Computed values

With HSE06 + one-dimensional multiphonon theory, we obtain for the gallium-vacancy pair (GaZn–VIn) in monoclinic InGaZnO₄ (indium gallium zinc oxide) (P2/m) (with its cations ordered, on the In site with 6 O neighbours at a mean 2.19 Å, net spin 1 μB at charge -1 and 0 μB at charge -2) (remark: such values missed their lab check badly, and real capture can be far faster) a direct non-radiative multiphonon capture cross-section for electrons at room temperature, defect initially in charge state -1 of 3.9e-18 cm², a direct non-radiative multiphonon capture cross-section for electrons at 150 K, defect initially in charge state -1 of 7.7e-19 cm², a direct non-radiative multiphonon capture cross-section for electrons at 450 K, defect initially in charge state -1 of 8.2e-18 cm², an electron capture coefficient Cn at room temperature by direct multiphonon capture, initial charge state -1 of 9e-11 cm³/s and an Eσ for electron capture near 300 K, initial charge state q = -1 of 0.05 eV.
Calculations on the recoil ejection of SiF from the surface of initially bare Si(100), with buckled dimers (p(2×2)), then modified (added F: 5.1 per nm²) (kick along the outward normal to the group SiF as a whole, which has 3 Si-Si bonds to the surface and whose Si lies 1.51 Å below the highest atom, 1.18 nm² cell at 0 K, one trajectory after a recoil of 8.243 eV) with r2SCAN molecular dynamics yield a backward pull on the SiF unit 9.11 fs into the trajectory of 3.47 eV/Å, a backward pull on the SiF unit 19.12 fs into the trajectory of 4.54 eV/Å, a backward pull on the SiF unit 31.21 fs into the trajectory of 2.25 eV/Å, a backward pull on the SiF unit 46.28 fs into the trajectory of 1.17 eV/Å, a backward pull on the SiF unit 62.44 fs into the trajectory of 1.18 eV/Å and a backward pull on the SiF unit 83.3 fs into the trajectory of 1.04 eV/Å.
With HSE06//r2SCAN+rVV10, we obtain for hydroxylated bixbyite Y₂O₃(111) (3.1 bridging OH/nm²) after adsorption of 2.1 HCl/nm² (1.94 nm² cell) (remark: a rebuilt layer, which a real surface needn't reach) a ΔV_vac relative to the unmodified surface, referenced to the bulk-like potential in the slab interior of 0.26 eV.
With PBEsol on HSE06 geometries, we obtain for a beryllium-for-aluminum substitution (BeAl) in alpha-aluminum(III) oxide (R3̄c) (charge 0, spin 1/2, about C1 symmetry, nucleus: Al with 6 O at 1.85 to 1.97 Å, 3.35 Å from the atom with the most spin) (remark: the isotropic part lacks core polarization) an isotropic hyperfine parameter a for ²⁷Al of -5.20 MHz and a ²⁷Al dipolar hyperfine coupling b (A∥ = a_iso + 2b) of 0.48 MHz.
Calculations on the barium-vacancy pair (BaHf–VO) in monoclinic hafnium(IV) oxide (P2₁/c) (charge -3, spin 1/2, on the O site with 3 Hf at a mean 2.08 Å, about C1 symmetry, nucleus: Hf with 6 O at 2.15 to 2.41 Å, with the most spin) with r2SCAN on HSE06 geometries yield a ∫(ρ↑ − ρ↓) dV over the atom's Voronoi cell of 0.388 electrons.
Calculations on the aqueous reaction H2O2 + H6O5Si3 (SMILES O[Si]1(O)O[SiH2]O[SiH2]O1) → Si(OH)2(OOH)(OSiH2OSiH2OH) (undissociated molecules at 1 mol/L in pure water, no explicit solvent) with DLPNO-CCSD(T)/CBS//B3LYP-D4 plus ωB97M-V/SMD solvation (remark: checked against only a few measurements) yield a ΔG_rxn at 25 °C of 38.7 kJ/mol.
Calculations on a Ge vacancy near the interface of GeO2 on Ge(001) (0.1 Å into the amorphous GeO2 from interface 2, at a site bonded to 1 Ge + 3 O) with r2SCAN (remark: one site in one model; the defect moves or rebonds away from this site; includes a wider rearrangement of the stack; the carrier is trapped on other atoms nearby; not converged with the cell's size; the same calculation in HSE06 missed its lab check) yield a Hubbard U of the defect level, U_eff, with q = 0 as the middle charge state of 2.64 eV.
Calculations on a Ga atom (bonded to 4 O; 3.00 Å from the defect) at an O vacancy (charge +2; the missing O was bonded to 3 Ga; nearest metals Ga at 1.9 Å, Ga at 2.2 Å, Ga at 2.3 Å, Ga at 3.0 Å and Ga at 3.5 Å) in amorphous gallium zinc oxide with an atomic Ga:Zn ratio of 5:1 with r2SCAN (remark: such values missed their lab check; a learned potential made the glass) yield a nuclear quadrupole coupling constant C_Q of ⁷¹Ga of -17.5 MHz and an electric field gradient asymmetry parameter of 0.60.
With rev-vdW-DF2, we obtain for an ordered monolayer of the thiol C11H25NS (R-SH → RS* + ½ H2, R = 11-aminoundecyl) on bare TiN(100) (remark: not checked against measurements; a small difference, which magnifies errors) a reaction energy ΔEr per molecule inserted into the monolayer (from 3.20 to 3.74 molecules/nm², negative if downhill) of -1.6 eV and a reaction energy ΔEr per molecule inserted into the monolayer (from 3.74 to 4.48 molecules/nm², negative if downhill) of -2.5 eV.
With r2SCAN + one-dimensional multiphonon theory with HSE06 coupling, we obtain for the antimony-vacancy pair (SbSi–VSi) in zincblende Si₀.₅Ge₀.₅ (F4̄3m) (an ordered alloy, net spin 0 μB at charge +1 and 1 μB at charge 0) (remark: the same atoms are lower as another defect; the spin is unsure; from an extrapolated curve; such values missed their lab check badly, and real capture can be far faster) a direct non-radiative multiphonon capture cross-section for holes at room temperature, defect initially in charge state 0 of 2e-14 cm².
With harmonic transition-state theory on rev-vdW-DF2, we obtain for the step SiH₄* + F* → SiH₃* + HF* on Ru(0001) with a preadsorbed F coverage of 11.8 nm⁻² (1.02 nm² cell) (remark: this method missed its lab check on clean surfaces' barriers; an adsorbed state may be short-lived; the barrier may be too high, as the path starts above the reactants' lowest state; only an estimate, as no saddle converged) a log10 of the reverse rate coefficient in s⁻¹ per surface site at 300 °C, for unit coverages of the reacting species of -9.3.
With harmonic transition-state theory on r2SCAN+rVV10//rev-vdW-DF2, we obtain for the elementary step Rh(acac)3* → Rh(CH₃C(O)CHC(CH₂)O)(acac)2* + H* on Rh(111) with 11.4 Al nm⁻² preadsorbed (1.57 nm² cell, acac: acetylacetonate) (remark: the same calculation in rev-vdW-DF2 missed its lab check on clean surfaces' barriers; the layer has a lower arrangement that the search missed; the surface itself rearranges; the search may have missed a lower arrangement of the layer; the slab's lower magnetic state isn't used; may be too fast, as any rise to the separated fragments isn't counted) a log10 γ at 300 °C, γ = reaction probability per gas-surface collision of 0.0.